Compound; Case; Theory; Remark; Result
AlCl3* dissociation to AlCl2* + Cl* at the (111) surface of iridium; -; RPBE//rev-vdW-DF2; this method puts whole depositions too far uphill; reaction energy with each species adsorbed separately 0.05 eV
reaction Ti(N(CH3)2)2Cl2* → Ti(N(CH3)2)2Cl* + Cl* on Al-terminated Al3Ti(110); -; rev-vdW-DF2; this method puts whole depositions too far uphill; reaction energy with each species adsorbed separately 0.16 eV
elementary step CH3CH(CH3)N* + * → CH3C(CH3)N* + H* on NiSi2(111) with Si termination; -; r2SCAN+rVV10//rev-vdW-DF2; not checked against measurements; reaction energy with each species adsorbed separately -0.57 eV
transfer of the cyclo-CCH2CH2CHCHCH2CH2CH ligand from the Ru adatom of Ru(cyclo-CCH2CH2CHCHCH2CH2CH)* to the Ru(0001) surface; -; optB88-vdW//rev-vdW-DF2; this method puts whole depositions too far uphill; reaction energy with each species adsorbed separately 0.08 eV
Cl-covered RuAl(110) (1.0 Cl/nm² on the terrace); etch step *AlCl + *Cl → AlCl2(g) (the Al is an adatom, and takes Cl from the terrace), 1.00 nm² slab cell; r2SCAN+rVV10; "not checked against measurements; r2SCAN+rVV10's magnetism here may be an artefact"; E_rxn to the adsorbed product state 0.27 eV
a-Si3N4 with an areal density of 4.3 per nm² for NH2 and 4.3 per nm² for NH; "reaction C2F3O2* + H2O → CF3COOH + OH* at a full inhibitor layer of CF3COOH (bound by CF3COOH + NH2* → C2O2F3* + NH3; 3.4 per nm²), in-plane cell area 1.16 nm²"; optB88-vdW//r2SCAN+rVV10; "r2SCAN+rVV10 missed its lab check on layers' densities and losses; its edge-sharing tetrahedra may be unusually reactive; one patch of a glass that a learned potential made; the slab has a lower form"; "reaction energy from the separated reactants to the adsorbed products -0.81 eV; overall reaction energy, separated reactants to separated products 0.05 eV; energy of desorption of the volatile product 0.86 eV"
splitting of Ti(NH)F2* into TiF2* + NH* on the mixed nitrogen/titanium-terminated TiN(100) surface; -; RPBE//rev-vdW-DF2; this method puts whole depositions too far uphill; reaction energy with each species adsorbed separately 1.76 eV
ALD surface step Cu(CH3C(CH2)CH3)* → Cu* + CH3C(CH2)CH3* on the Al-terminated θ-CuAl2(001) slab; -; rev-vdW-DF2; "this method puts whole depositions too far uphill; the surface itself rearranges"; reaction energy with each species adsorbed separately 0.04 eV
clean (110) surface of tungsten; "reaction HfCl4 → HfCl3* + Cl* at a full inhibitor layer of methanesulfonic acid (bound by MeSO3H → CH3SO3* + ½ H2; 6.1 per nm²), less one molecule per cell,, in-plane cell area 1.48 nm²"; r2SCAN+rVV10; "not checked against measurements; the inhibitors move aside, over an unknown barrier"; reaction energy from the separated reactants to the adsorbed products -1.42 eV
the reaction CH2CHO* → CHCHO* + H* on Cu(111); -; r2SCAN+rVV10//rev-vdW-DF2; not checked against measurements; reaction energy with each species adsorbed separately 0.32 eV
decomposition of adsorbed SiCl3OCH(CH2N(CH3)2)(CH3) to adsorbed SiCl2OCH(CH2N(CH3)2)(CH3) and adsorbed Cl over Ni-terminated δ-Ni2Si(100) (indexed with b < a < c); -; rev-vdW-DF2; not checked against measurements; reaction energy with each species adsorbed separately -1.41 eV
surface reaction BH2_ads → BH_ads + H_ads on single-crystal Mo(110); -; r2SCAN+rVV10//rev-vdW-DF2; not checked against measurements; reaction energy with each species adsorbed separately 0.04 eV
cyclo[CH2CHCHCHCHCH]* → C6H6* + H* on Rh(111); -; rev-vdW-DF2; not checked against measurements; reaction energy with each species adsorbed separately -0.60 eV
splitting of Co(CH2CHCH2)(CO)2* into Co(CH2CHCH2)(CO)* + CO* on the mixed cobalt/silicon-terminated CoSi(100) surface; -; RPBE//rev-vdW-DF2; this method puts whole depositions too far uphill; reaction energy with each species adsorbed separately -0.75 eV
amorphous Ta2O5 with 4.7 OH per nm²; "reaction O-H* + Hf(NMe2)4 → O-Hf(NMe2)3* + HNMe2 (Hf(NMe2)4 = tetrakis(dimethylamido)hafnium) at a full inhibitor layer of trimethoxy(propyl)silane (bound by Si(nPr)(OMe)3 + H* → SiC5H13O2* + CH4O; 1.6 per nm²), less one molecule per cell,, 1.27 nm² cell"; r2SCAN+rVV10; "not checked against measurements; one patch of a glass that a learned potential made; the slab has a lower form"; "reaction energy from the separated reactants to the adsorbed products -2.79 eV; overall reaction energy, separated reactants to separated products -1.80 eV"
amorphous Si2N2O; reaction Si-N + H2 → Si-H + H-N of one molecule with one Si-N bond, at one 1.69 Å bond picked as typical, with the attacked Si bonded to 1 O and 3 N, and the leaving N to 3 Si at angles of 90° and 156° to the bond; r2SCAN+rVV10; "this method missed its lab check on reaction energies; a learned potential made the glass; the attacked bond doesn't fully break"; energy of reaction from the separated gas molecule and glass, negative when energetically favored 2.13 eV
step TaI5* + H* → TaI4* + HI* on Al3Ta(110) with Al termination; -; r2SCAN+rVV10//rev-vdW-DF2; this method puts whole depositions too far uphill; reaction energy with each species adsorbed separately 0.24 eV
amorphous SiO2 surface with an OH density of 4.1 nm⁻²; "reaction [C2H3O2]* + Mo(NtBu)2(NMe2)2 → NMe2* + [C2H3O2]Mo(NtBu)2(NMe2) (Mo(NtBu)2(NMe2)2 = bis(tert-butylimido)bis(dimethylamido)molybdenum) at a full inhibitor layer of acetic acid (bound by AcOH + OH* → C2H3O2* + H2O; 3.4 per nm²), in-plane cell area 1.45 nm²"; ωB97M-V//r2SCAN+rVV10; "not checked against measurements; one patch of a glass that a learned potential made; the slab has a lower form"; "reaction energy from the separated reactants to the adsorbed products -0.96 eV; overall reaction energy, separated reactants to separated products 0.14 eV"
AlN(0001) with three NH2 and one NH3 per four surface Al atoms; reaction N-H* + Hf(NMe2)4 → N-Hf(NMe2)3* + HNMe2 (Hf(NMe2)4 = tetrakis(dimethylamido)hafnium), in-plane cell area 1.00 nm²; r2SCAN+rVV10; "not checked against measurements; includes a surface proton's move; the polar slab has an unscreened field"; overall reaction energy, separated reactants to separated products -1.30 eV
splitting of adsorbed Ta(NH3)F5 into adsorbed Ta(NH3)F4 and one fluorine adatom on the nitrogen-terminated (10-11) plane of epsilon-phase TaN; -; optB88-vdW//rev-vdW-DF2; this method puts whole depositions too far uphill; reaction energy with each species adsorbed separately -0.98 eV
Si(100)-(2×1), with one H on each dimer atom; "etch step F2(g) → F (on a further Si and a further Si) + F (on a further Si), with the surface's Si-Si parted (the first reaction of F2 near the Si-Ge back bond of (*Ge)2(*SiH)SiH; Ge in place of two of the site's Si neighbours), 1.18 nm² cell"; HSE06-D3(BJ)//r2SCAN+rVV10; not checked against measurements; reaction energy referenced to the separated reactants -5.39 eV
In2O3 (bixbyite), (111) surface, no adsorbates; ligand transfer O* + COF2 → O-COF* + F*, which hands F to a top In atom (originally bonded to 5 O), 1.78 nm² slab cell; RPBE//r2SCAN+rVV10; "not checked against measurements; the ligand ends on another atom"; lowest reaction energy found among the sites, separated reactants to product -1.60 eV
CH3OH* → CH3* + OH* step on the Si-terminated PtSi(011) surface, indexed with b < a < c; -; r2SCAN+rVV10//rev-vdW-DF2; not checked against measurements; reaction energy with each species adsorbed separately -2.68 eV
elementary step SiF2I2* + * → SiF2I* + I* on CoSi2(111) with Si termination; -; RPBE//rev-vdW-DF2; not checked against measurements; reaction energy with each species adsorbed separately -0.99 eV
monoclinic ZrO2(-111), hydroxylated (4.5 bridging OH per nm²); "reaction Ru(tmm)(CO)3 → Ru(tmm)(CO)2* + CO (Ru(tmm)(CO)3 = tricarbonyl(trimethylenemethane)ruthenium) at a full inhibitor layer of (dimethylamino)trimethylsilane (bound by SiMe3(NMe2) + H* → SiC3H9* + C2H7N; 3.0 per nm²), less one molecule per cell,, in-plane cell area 1.33 nm²"; rev-vdW-DF2//r2SCAN+rVV10; not checked against measurements; "reaction energy from the separated reactants to the adsorbed products 1.01 eV; overall reaction energy, separated reactants to separated products 1.01 eV"
F-terminated Si0.5Ge0.5(100)-(2×1) surface with one F per dimer atom; "etch step (*Ge)SiF3 + F(g) → *Ge• + SiF4(g) (F• breaking the last Si-Ge back bond, from the Si side; once the site has reacted with 2 F2), reactant-state bonds at one Si centre: r(Si–F) = 1.56/1.59/1.59 Å, r(Si–Ge) = 2.36 Å, cell area = 1.22 nm²"; RPBE//r2SCAN+rVV10; "not checked against measurements; one random arrangement of the alloy"; overall reaction energy, separated reactants to separated products -5.10 eV
the reaction CH3CHCH* → CH3CCH* + H* on Si-terminated hexagonal MoSi2(10-11); -; rev-vdW-DF2; not checked against measurements; reaction energy with each species adsorbed separately -0.20 eV
the reaction Ni(acac)* + H* → Ni* + Hacac* on Ni/Si-terminated NiSi(111); Hacac: acetylacetone (enol), acac: acetylacetonate; rev-vdW-DF2; this method puts whole depositions too far uphill; reaction energy with each species adsorbed separately 0.75 eV
hydroxylated monoclinic HfO2(-111) surface with terminal and bridging OH densities of 2.3 and 2.3 nm⁻², respectively; "reaction O-H* + O-HfI3* → (O)2HfI2* + HI (later ligand exchange; following O-H* + HfI4 → O-HfI3* + HI; the grafted Hf is bonded to two O and one OH of the surface), in-plane supercell area 1.31 nm²"; HSE06-D3(BJ)//r2SCAN+rVV10; not checked against measurements; "reaction energy ΔEr to the isolated products 2.15 eV; best-site reaction energy, products separated 2.04 eV; reaction energy ΔE before by-product desorption, products adsorbed 1.19 eV; energy required to desorb the gaseous product 0.96 eV"
elementary step SiCl3* + * → SiCl2* + Cl* on Mo5Si3(110) with Si termination; -; r2SCAN+rVV10//rev-vdW-DF2; not checked against measurements; reaction energy with each species adsorbed separately -0.86 eV
organosilicate glass (SiCOH) with CH2 as a quarter of its bridges (modelled as Si32C16O48H32); reaction Si-C + H2 → Si-H + H-C of one molecule with one Si-C bond, at one 1.86 Å bond picked for a low transition state, with the attacked Si bonded to 1 O and 3 C, and the leaving C to 2 H and 2 Si at angles of 99°, 107° and 132° to the bond; PBE0-D3(BJ) on r2SCAN+rVV10 geometries; "the same calculation in r2SCAN+rVV10 missed its lab check on reaction energies; the glass is a bond-switching model"; energy of reaction from the separated gas molecule and glass, negative when energetically favored 0.33 eV
N2H4* + Cl* → NH2NH* + HCl* on the Mo/N-terminated β-Mo2N(001) surface; -; RPBE//rev-vdW-DF2; not checked against measurements; reaction energy with each species adsorbed separately 1.31 eV